First-principles data

1. potassium dicyanamide (KC2N3) (P2/c, No. 13): a fit to the RPA's screening (on r²SCAN's bands) inverse range of the screening 1.36 Å⁻¹
2. NaFr2AsI6 (Fm-3m, No. 225): a fit to the RPA's screening (on r²SCAN's bands) inverse range of the screening 1.11 Å⁻¹
3. BaHgSnS4 (Ama2): a fit to the RPA's screening (on r²SCAN's bands) inverse range of the screening 1.22 Å⁻¹
4. rubidium dichloroiodate (RbICl2) (P21/c, No. 14): a fit to the RPA's screening (on r²SCAN's bands) inverse range of the screening 1.20 Å⁻¹
5. Sr3PbS4 (I4/mmm): a fit to the RPA's screening (on r²SCAN's bands) inverse range of the screening 1.21 Å⁻¹
6. TiSe2O6 (Pa-3, No. 205): a fit to the RPA's screening (on r²SCAN's bands) inverse range of the screening 1.26 Å⁻¹
7. KMgHF2 (P4/mmm): a fit to the RPA's screening (on r²SCAN's bands) inverse range of the screening 1.41 Å⁻¹
8. lutetium oxyselenide (Lu2O2Se) (P-3m1, No. 164): a fit to the RPA's screening (on r²SCAN's bands) inverse range of the screening 1.41 Å⁻¹
9. LiZnN (F-43m): a fit to the RPA's screening (on r²SCAN's bands) inverse range of the screening 1.36 Å⁻¹
10. rubidium germyl (RbGeH3) (P21/m, No. 11): a fit to the RPA's screening (on r²SCAN's bands) inverse range of the screening 1.12 Å⁻¹
11. sulfur monobromide (S2Br2) (Aea2, No. 41): a fit to the RPA's screening (on r²SCAN's bands) inverse range of the screening 1.19 Å⁻¹
12. calcium chloride iodide (CaICl) (P213, No. 198): a fit to the RPA's screening (on r²SCAN's bands) inverse range of the screening 1.22 Å⁻¹
13. C2H (R-3m, No. 166): a fit to the RPA's screening (on r²SCAN's bands) inverse range of the screening 1.51 Å⁻¹
14. AlHgS2 (Pbam, No. 55): a fit to the RPA's screening (on r²SCAN's bands) inverse range of the screening 1.22 Å⁻¹
15. BiLiCs2Cl6 (Fm-3m, No. 225): a fit to the RPA's screening (on r²SCAN's bands) inverse range of the screening 1.24 Å⁻¹
16. ordered In0.5Ga0.25Al0.25P (I-42m, No. 121): a fit to the RPA's screening (on r²SCAN's bands) inverse range of the screening 1.21 Å⁻¹
17. KLiHgS2 (P3m1): a fit to the RPA's screening (on r²SCAN's bands) inverse range of the screening 1.20 Å⁻¹
18. Ga3K (I-4m2, No. 119): a fit to the RPA's screening (on r²SCAN's bands) inverse range of the screening 1.13 Å⁻¹
19. Rb2H2TeSe (C2/m): a fit to the RPA's screening (on r²SCAN's bands) inverse range of the screening 1.14 Å⁻¹
20. MgNaSb (F-43m, No. 216): a fit to the RPA's screening (on r²SCAN's bands) inverse range of the screening 1.05 Å⁻¹
21. RbCaBi (P4/nmm): a fit to the RPA's screening (on r²SCAN's bands) inverse range of the screening 1.05 Å⁻¹
22. TlSiH2Cl (P21/m, No. 11): a fit to the RPA's screening (on r²SCAN's bands) inverse range of the screening 1.14 Å⁻¹
23. SnCdTl2Se4 (I-42m, No. 121): a fit to the RPA's screening (on r²SCAN's bands) inverse range of the screening 1.19 Å⁻¹
24. 4H-PbI2 (P63mc): a fit to the RPA's screening (on r²SCAN's bands) inverse range of the screening 1.11 Å⁻¹
25. Ga2PbBr4 (Cmmm, No. 65): a fit to the RPA's screening (on r²SCAN's bands) inverse range of the screening 1.10 Å⁻¹
26. Cs2SrH4 (I4/mmm): a fit to the RPA's screening (on r²SCAN's bands) inverse range of the screening 1.14 Å⁻¹
27. KRbTe (P4/nmm, No. 129): a fit to the RPA's screening (on r²SCAN's bands) inverse range of the screening 1.08 Å⁻¹
28. RbIBr2 (Pnma): a fit to the RPA's screening (on r²SCAN's bands) inverse range of the screening 1.16 Å⁻¹
29. GaCa2SeBr5 (P3m1, No. 156): a fit to the RPA's screening (on r²SCAN's bands) inverse range of the screening 1.18 Å⁻¹
30. Cs2B4O7 (Fdd2, No. 43): a fit to the RPA's screening (on r²SCAN's bands) inverse range of the screening 1.36 Å⁻¹
31. AcKPo2 (P-3m1, No. 164): a fit to the RPA's screening (on r²SCAN's bands) inverse range of the screening 1.11 Å⁻¹
32. PtNa2H6 (Fm-3m, No. 225): a fit to the RPA's screening (on r²SCAN's bands) inverse range of the screening 1.21 Å⁻¹